First-principles data

mBEEF gives Ba4Li3AgHf2S10 in P1 (remark: doubtful: it includes the strain energy of another functional's geometry) an alloy formation enthalpy from the C2/m parent compounds Ba2Li2HfS5 and Ba2Ag2HfS5 of 0.008 meV/atom.